Al(CH3)2Cl* → Al(CH3)Cl* + CH3* over NiAl(110) terminated by Al and Ni, cyclopentadienyl precoverage 3.7 nm⁻², 1.64 nm² cell
functional: RPBE//rev-vdW-DF2
remark: it binds differently on the clean surface; the clean surface's cell may differ in width
energy of the transition state less that on the clean surface, both relative to the gas: 1.63 eV

bare Pt(111), ordered monolayer of the carboxylic acid C19H38O2 (R-COOH → RCOO* + ½ H2, R = octadecyl), 3.75 molecules per nm², 1 per cell
functional: rev-vdW-DF2
remark: not checked against measurements
reaction energy per molecule (from the uncoated surface and the gas, negative if favourable): -1.66 eV
reaction energy per area (from the uncoated surface and the gas, negative if favourable): -6.2 eV/nm²
work function of the uncoated surface: 5.99 eV

α-alumina (space group R-3c), interstitial cobalt, charge +1, spin 1, about S6 symmetry, nucleus: Al with 6 O at 1.84 to 2.01 Å and 1 Co at 2.18 Å, 2.18 Å from the atom with the most spin, mean of 2 alike
functional: HSE06
quadrupole coupling eQVzz/h of ²⁷Al: -5.38 MHz
field-gradient asymmetry η: 0.00
net spin on the atom (in its Voronoi cell): -0.013 electrons
net s spin on the atom (in its PAW sphere): -0.004 electrons
net p spin on the atom (in its PAW sphere): -0.005 electrons
net d spin on the atom (in its PAW sphere): -0.003 electrons

slab model of the orthorhombic Pca21 ZrO2 (011) surface (free-standing, 12 cation layers), polar axis c, with 3 H2O taken up on each face and 1 × (H⁺ taken off on the positive face and H⁺ added on the negative face) per 38 Å² cell
functional: r2SCAN+rVV10
remark: not checked against measurements
mean bond length of OH bound to 3 cations (at the polarization's positive face): 2.28 Å
mean Bader charge of OH bound to 3 cations (at the polarization's positive face): -0.70 e

intermediate in the gas-phase ligand-exchange reaction TaCl5 + Ga(CH3)3 → Ta(CH3)Cl4 + Ga(CH3)2Cl, singlet, with both the old and the new bonds
functional: ωB97M-V//ωB97X-D3(BJ)
remark: not checked against measurements
enthalpy at 298 K relative to the separated reactants: -50.3 kJ/mol

bare (110)-oriented GaSb substrate, etch step *Ga + *SbH2 + HBr(g) → *Ga-Br + SbH3(g) (HBr turning SbH2 into SbH3; once the site has reacted with 2 HBr), 1.58 nm² cell
functional: r2SCAN+rVV10
remark: the saddle covers only a later part of the step
change in the cell's outward dipole (at the transition state, from the surface before the step): -0.02 e Å

amorphous GaZnO_x (Ga/Zn = 1/1), O atom (bonded to 1 Ga and 2 Zn; 3.40 Å from the defect) at interstitial H (charge +1; as a hydroxyl; nearest metals Ga at 2.4 Å, Zn at 2.6 Å, Zn at 2.9 Å, Ga at 3.2 Å and Zn at 3.2 Å)
functional: r2SCAN
remark: such values missed their lab check; a learned potential made the glass; includes a lasting rearrangement of the glass
quadrupole coupling C_Q of ¹⁷O: 4.52 MHz
field-gradient asymmetry η: 0.32

gas-phase ligand exchange Rh(EtCp)(cod) + Al(CH3)3 → Rh(CH3)(cod) + Al(EtCp)(CH3)2, cod: 1,5-cyclooctadiene
functional: r2SCAN-D4//ωB97X-D3(BJ)
remark: not checked against measurements
reaction enthalpy at 298 K: 148.9 kJ/mol

magnesium-doped AlSb (F-43m) with a dopant concentration of 2.7×10²⁰ atoms/cm³ (1.56% of the aluminum replaced), periodic array of neutral dopants, at the undoped r2SCAN+rVV10 lattice, no spin-orbit coupling
functional: LAK on r2SCAN geometries
remark: the same calculation in HSE06 missed its lab check
optical effective mass of the holes: 0.431 m_e
unscreened plasma energy: 0.926 eV

corundum-type gallium oxide, boron-on-gallium substitution, charge +4, B relaxed off the site, no free-carrier scattering, 1e20 defects/cm³, 300 K, relaxation-time approximation
functional: r2SCAN + T-matrix and Boltzmann transport
remark: this method missed its lab check on dopants that give free carriers; the defect's scattering is probably a little low; rough, as an atom is too loosely held to be harmonic
phonon frequency (below which 50% of the heat is carried): 3.0 THz
phonon mean free path (below which 50% of the heat is carried): 19 nm

Hf0.5Zr0.5O2 in the tetragonal P42/nmc phase with 12.5% scandium and 6.25% molybdenum substitution on the cation sublattice, stress-free, one quasi-random Hf13Zr13Sc4Mo2O64 cell
functional: r2SCAN
remark: the same calculation in r2SCAN+rVV10 missed its lab check
energy relative to the polar Pca21 phase: 14.2 meV per formula unit

Au (gold) (space group Fm-3m), interstitial chlorine (Cl(i)) diffusion, at the highest saddle for diffusion in three dimensions, Cl next to 7 Au
functional: r2SCAN
remark: rough, from a coarse k-mesh
relaxation volume: 34.6 Å³